{"formula": "ordered Ga0.75Al0.25As", "sg": "#115", "xc": "HSE06@PBE", "calculated band gap [eV]": 1.57, "expt.": "Ga0.75Al0.25As (alloy, F-43m): band gap = 1.81 eV (film, 300 K, direct, reflectivity)"}
{"formula": "CoNiSn2", "sg": "#164", "xc": "DFT-PBEsol", "electronic density of states near the Fermi level (within about 0.2 eV) [states/eV per atom]": 0.611, "Fermi-surface average of v_F [10⁵ m/s]": 5.595}